Cs2MnCl4 (space group P21/m) was studied in r2SCAN+U+rVV10, where its E_above_hull equals 39 meV per atom and its density ρ equals 3.30 g/cm^3.
Within DFT (r2SCAN), Ti3Mn3SiAs2 (space group P-62m) is found to have a saturation magnetisation μ_0M_s of 0.68 T and a spin polarisation at the Fermi level of -17 %.
ScMnAl (space group #38) was studied in DFT (r2SCAN), where its occupation n_3d per Sc atom equals 1.9, its mean energy of the filled scandium 3d states measured from the Fermi level equals -1.45 eV, its occupation n_3d per Mn atom equals 5.6, its mean energy of the filled manganese 3d states measured from the Fermi level equals -2.84 eV, its occupation n_3p per Al atom equals 2.7 and its mean energy of the filled aluminum 3p states measured from the Fermi level equals -2.90 eV.
Within DFT (r2SCAN), AlCmO3 (space group #167) is found to have a volume per atom of 11 Å3/atom.
Within DFT (r2SCAN), BaAgAl3 (space group I4mm) is found to have a volume per atom of 24 Å3/atom.
Within r2SCAN+rVV10 shifted to the HSE06 gap, ordered CuBr0.5Cl1.5 (space group #12) is found to have a static refractive index n(0) of 2.09, an optical permittivity ε_opt of 4.38, an index of refraction n for 589 nm light of 2.28, an optical anisotropy Δn in the long-wavelength limit of 0.450, a birefringence value (Δn) at λ = 589 nm of 0.716 and a photon energy at which the direct absorption coefficient reaches 1 μm⁻¹ of 2.58 eV.
BaCuPaSe4 (space group P21/m) was studied in r2SCAN+rVV10, where its first-neighbor distance r(Cu–Se) equals 2.33 angstrom, its first-neighbor distance r(Pa–Se) equals 2.74 angstrom and its first-neighbor distance r(Ba–Se) equals 3.09 angstrom.
Within r2SCAN+rVV10 shifted to the HSE06 gap, C22H15Cl2O6P (space group P1) is found to have a photon energy at which the direct absorption coefficient reaches 1 μm⁻¹ of 4.63 eV, a theoretical absorption edge offset above Eg of 0.02 eV, a photon energy at which the direct absorption coefficient reaches 10 μm⁻¹ of 4.72 eV, a direct absorption coefficient at 589 nm of 0.00 per μm and a η_max of an ideal 0.5 μm thick solar cell (direct transitions only) of 0.0 %.
Within DFT (r2SCAN), K2RuO2F4 (space group #12) is found to have an enthalpy of formation of -2.2 eV per atom.
PbV(PO4)2 (space group #12) was studied in r2SCAN+U, where its density of states effective mass for electrons equals 12 m₀, its CB effective density of states at 300 K equals 9.9e+20 per cm³, its spacing of the two lowest conduction bands in the spin channel of the CBM equals 0.07 eV, its effective hole mass equals 8.0 m₀, its m*_DOS,h equals 14 m₀ and its Nv at 300 K equals 1.3e+21 per cm³.
Within DFT (r2SCAN), Hf2NiSn (space group #11) is found to have an orbital-resolved DOS at EF for Hf 5d (eV⁻¹ per Hf atom) of 0.79, an orbital-resolved DOS at EF for Ni 3d (eV⁻¹ per Ni atom) of 0.44, an orbital-resolved DOS at EF for Sn 5s (eV⁻¹ per Sn atom) of 0.013 and an orbital-resolved DOS at EF for Sn 5p (eV⁻¹ per Sn atom) of 0.20.
Within r2SCAN+rVV10, SrTe3 (space group #123) is found to have a density of electronic states at εF of 0.30 per eV per atom.